1. Na$_2$ClI (I$\bar{4}$2d): DFT-LDA m$_h$* (harmonic average over directions) 6.146 m0
2. Ag2HgSnSe2S2 (C2): DFT (PBEsol) formation energy from the elements -0.23 eV per atom
3. PtSr$_4$ (P2/m), using the Ba$_4$Pt cell parameters: HISS computed electronic band gap 0.00 eV
4. VH (vanadium monohydride) (Cccm), using the TaH cell parameters: r2SCAN+rVV10 electronic density of states near the Fermi level (within about 0.2 eV) 0.414 states/eV per atom, Fermi velocity averaged over the Fermi surface 3.467 10⁵ m/s
5. Rb$_5$Cs$_3$Te$_4$ (Pm): r2SCAN+D3(BJ) orientationally averaged electronic relative permittivity ε$_r$,∞ 3.691, directionally averaged long-wavelength refractive index 1.921
6. SnTaBa$_2$O$_6$ (P4/mmm), under an applied pressure of 8 GPa: HSE06 hybrid DFT computed electronic band gap 0.00 eV
7. AgPd$_2$Lu (P4/mmm), using the ScPd$_2$Ag cell parameters: PET-OMat-S (machine-learned potential) lowest Γ-point phonon frequency excluding acoustic modes (imaginary reported as negative) 113.2 cm^-1
8. β-Nb2C (P-31m): DFT (PBEsol) lowest Γ-point phonon frequency excluding acoustic modes (imaginary reported as negative) 144.0 cm^-1
9. Ag$_4$PdCa (F$\bar{4}$3m): DFT (PBEsol) electronic density of states near the Fermi level (within about 0.2 eV) 0.260 states/eV per atom, Voigt–Reuss–Hill shear modulus 35.72 GPa, E$_{Hill}$ 95.25 GPa, C$_{11}$ 131.9 GPa, C$_{12}$ 76.75 GPa, C$_{44}$ 42.48 GPa
10. Ti4C (I41/amd): DFT-LDA electronic density of states near the Fermi level (within about 0.2 eV) 1.203 states/eV per atom
11. VHfI$_6$ (C2/m), under biaxial strain of +0.75% in the (0001) plane: HSEsol computed electronic band gap 2.36 eV
12. GaAuSe$_2$O$_8$ (C2/m): HSE06 hybrid DFT (remark: doubtful) m$_h$* (harmonic average over directions) 5.292 m0